Within DFT (PBEsol), SrTl (Pm-3m) (under biaxial strain of +2.4% in the (001) plane) (remark: without LO-TO splitting) is found to have a highest-frequency Γ mode without LO–TO splitting of 88 1/cm. AgMnMoO4 (Imma) was studied in r2SCAN meta-GGA, where its largest atomic spin magnetic moment equals 4.490 Bohr magnetons. Within non-SCC DFTB (tight binding), lonsdaleite (carbon) (under biaxial strain of +1.6% in the (0001) plane) is found to have an electron band mass of 0.50 m_e. Experiment gives unstrained C (diamond, Fd-3m) an electron mass of 0.386 m_e (single crystal, conductivity, time-resolved cyclotron resonance). A sheet of GaSb was studied in PBE+D3(BJ), where its lowest zone-center optical phonon frequency (negative if imaginary) equals -99.36 1/cm. Within PW91, Ge2NiPt7Si6 (Pm) is found to have a theoretical electronic band gap of 0.00 eV. ZrSnS3Se (P3m1) (-1.2% biaxial strain in the (0001) plane) was studied in PBE+D3(BJ), where its lattice parameter a equals 3.634 Å, its cell length c equals 11.85 Å, its density equals 4.718 g cm⁻³, its mean nearest-neighbour (NN) spacing equals 2.580 Å, its smallest first-neighbour distance of tin equals 2.573 Å and its first-shell Sn bond distance (max.) equals 2.574 Å. Within HSEsol, AlSb (Cmcm) is found to have a theoretical electronic band gap of 0.00 eV. Experiment gives AlSb (zincblende, F-43m) a band gap of 1.62 eV. lead iron tantalate (Fm-3m) was studied in r2SCAN meta-GGA, where its mean atomic volume equals 12.8 Å³ per atom.